Calculated properties

compound	system	functional	remark	peak energy of the proposed reaction pathway with respect to the gaseous reactant [eV]
surface reaction SiH(CH3)3* → Si(CH3)3* + H* over Ru(0001) in the presence of 2.5 adsorbed acac groups per nm²	1.59 nm² cell, acac: acetylacetonate	RPBE//rev-vdW-DF2	the barrier may be far too high, as the top wasn't joined to the reactant; any barrier to entering the layer is left out; no saddle, as the path falls straight to the products	1.26